According to GGA-PBEsol, CuInO2 (copper indium oxide) (space group R3m) has a near-Fermi-level density of states (DOS, window half-width ≈ 0.2 eV) of 0.396 states/eV per atom and a mean Fermi speed of 1.854 10⁵ m/s.

According to MACE-MPA-0+D3(BJ) (machine-learned potential), Sn3SiO8 (space group Cmmm) (Pmmm order with 50% unlike pairs) has a ΔEf of -2.11 eV atom⁻¹.

According to MACE-MPA-0+D3(BJ) (machine-learned potential), ordered Ga0.5Al0.5N (space group Cm) has a volume per atom of 10.9 Å³ per atom.

According to GGA-PBEsol, BaBrI (space group F-43m) (under an applied pressure of 4 GPa) has a lattice parameter along the a axis of 7.610 Å, a calculated density of 5.186 g/cc, an average nearest-neighbor distance of 3.295 Å, a minimum first-shell distance around I of 3.295 Å, a maximum first-shell bond length around iodine of 3.295 Å and a ΔV/V of -11.56 %. When BaBrI (Pnma) is measured, the density is 5.2 g/cm³ (single crystal, Eu-doped).

According to GFN1-xTB (tight binding), CSi3 (space group P3m1) (+0.5% uniaxial strain along [0001]) (remark: without LO-TO splitting) has a maximum zone-center phonon frequency (no LO-TO splitting) of 622 1/cm.

According to GGA-PBEsol, ordered Ta0.5Nb0.5W (space group P2/m) (ε_biax = +1% in the (001) plane) has a volume per atom of 16.6 Å³ per atom.

At the GGA-PBEsol level, 2H-Si0.5Ge0.5 (ε_biax = +2.4% in the (10-10) plane) (remark: doubtful: the gap is so narrow that the bands may be crossed or inverted) shows a calculated Eg of 0.03 eV. Experiment gives Si0.5Ge0.5 (alloy, amorphous) an optical gap of 1.45 eV (film, hydrogenated a-Si,Ge:H, about 50 at.% Ge, glow discharge, Tauc plot).

At the optB88-vdW level, ordered W0.5Mo0.5S0.75Te1.25 (space group Pm) (-1.5% axial strain in the [100] direction) shows a hole effective mass (harmonic mean over directions) of 2.238 m_0, an energy relative to the unstrained structure of 2.298 meV atom⁻¹ and a longitudinal stress in uniaxial tension (+) or compression (−) of -2.035 GPa.